- SbSO$_{4}$Cl (P$\bar{1}$, no. 2): r²SCAN+rVV10 atomic volume 17.6 Å³/atom
- InOI (indium oxyiodide) (Pmmn, no. 59): rev-vdW-DF2 magnetization M 0.00 μ_B/atom
- TaVOs (P-3m1): DFT-r2SCAN crystal density 15.57 g/cm³, ΔE vs. competing phases 42 meV/atom, cohesive energy per atom 7.31 eV atom⁻¹
- NbSb (P6$_{3}$/mmc, no. 194): r²SCAN+rVV10 magnetization M 0.00 μ_B/atom
- Ga$_{2}$Ir$_{3}$Y (P6/mmm, no. 191): DFT-r2SCAN magnetization M 0.00 μ_B/atom
- GaAl4Sb5O20 (C2/m): DFT-r2SCAN calculated E$_{gap}$ 2.55 eV
- BeLiN (P2$_{1}$/c, no. 14): DFT-r2SCAN crystal density 2.01 g/cm³, ΔE vs. competing phases 111 meV/atom
- Mg(OH)2 (P41212): DFT-r2SCAN ΔE$_{f}$ -1.83 eV atom⁻¹ [lab value: Mg(OH)2 (P-3m1): formation enthalpy = -924.54 kJ/mol (298.15 K)]